DFT results

At the LAK on r2SCAN geometries level, a Zn atom (bonded to 4 O; to 5 O without the defect; 3.41 Å from the defect) at interstitial H (charge -1; as a hydroxyl; nearest metals Ga at 2.4 Å, Ga at 2.4 Å, Zn at 2.5 Å, In at 3.1 Å and In at 3.2 Å) in a-InGaZnO4 cooled at a rate of 3 × 10¹² K/s (remark: such values missed their lab check; a learned potential made the glass; metals trap two of the electrons, and in HSE06 such forms are almost never as stable as charge +1; includes a lasting rearrangement of the glass) shows a ⁶⁷Zn quadrupole coupling constant (C_Q) of 23.8 MHz.